Calculated properties

[PBEsol] Mn3CuFe2Ge6 (C2/m): enthalpy of formation = -0.14 eV/atom
[PET-OMat-S (machine-learned potential)] La6Sn2NO (Fm-3m), Bi substituting for Sn, 1 in 8: ΔE_sub = 0.09 eV
[HSE06] post-perovskite MgSiO3, niobium-on-magnesium substitution (Nb_Mg), 1 of 12 replaced: calculated largest eigenvalue gap in the neighborhood of the Fermi level = 4.373 eV, calculated E_LUMO − E_HOMO = 2.240 eV, total spin magnetic moment of the cell = 1 Bohr magnetons, largest atomic spin magnetic moment = 0.595 Bohr magnetons; vs experiment: undoped MgSiO3 (enstatite, Pbca): band gap 8.8 eV (300 K, normal-incidence specular reflectance)
[MS2] Mo5WSi2 (P-4m2): cell volume per atom = 14.5 Å^3/atom